DFT results

methylated amorphous SiO2 (a model of SiOCH), with 2.8 Si-CH3 and 1.4 OH per nm², reaction O-H* + Ru(EtCp)2 → O-Ru(EtCp)* + EtCpH (Ru(EtCp)2 = bis(ethylcyclopentadienyl)ruthenium) at a full inhibitor layer of bis(dimethylamino)dimethylsilane (bound by SiMe2(NMe2)2 + H* → SiC4H12N* + C2H7N; 0.7 per nm²), 1.45 nm² cell, gas at 10 Pa by transition-state theory on r2SCAN+rVV10 (remark: not checked against measurements; an unconfirmed saddle; one patch of a glass that a learned potential made; the slab may have a lower form; with estimated vibrations) → Arrhenius activation energy referenced to the adsorbed state at 250 °C 2.33 eV, lg(A/s⁻¹) for the forward reaction of the adsorbed reactant, T = 250 °C 13.2, decadic logarithm of the rate coefficient in s⁻¹ for reaction out of the adsorbed state at 250 °C -9.3, lg(k<sub>rev</sub>/s⁻¹), T = 250 °C 7.7, log10 of the reaction probability at 250 °C -22.7
amorphous Si<sub>3</sub>N<sub>4</sub> with surface densities of 4.3 NH<sub>2</sub> and 4.3 NH per nm², reaction N-H* + Ti(NMe2)4 → N-Ti(NMe2)3* + HNMe2 (Ti(NMe2)4 = tetrakis(dimethylamido)titanium) at a full inhibitor layer of acetylacetone (enol) (bound by Hacac + NH2* → C5H7O2* + NH3; 3.4 per nm²), less one molecule per cell,, supercell area 1.16 nm², p<sub>gas</sub> = 10 Pa by transition-state theory on rev-vdW-DF2//r2SCAN+rVV10 (remark: not checked against measurements; a higher saddle may lie on the way; from a constrained structure, not a true saddle; its edge-sharing tetrahedra may be unusually reactive; one patch of a glass that a learned potential made; the slab has a lower form; with estimated vibrations) → Arrhenius activation energy referenced to the adsorbed state at 250 °C 2.77 eV, decadic logarithm of the rate coefficient in s⁻¹ for reaction out of the adsorbed state at 250 °C -13.6, lg(k<sub>rev</sub>/s⁻¹), T = 250 °C 10.5, log10 of the reaction probability at 250 °C -30.1